HSE06 gives a C dopant on a Ga site (CGa) in GaAs (q = -1) (remark: from a small supercell, whose images affect the defect strongly) a C–As distance to the 4 nearest As neighbors of 2.18 angstrom.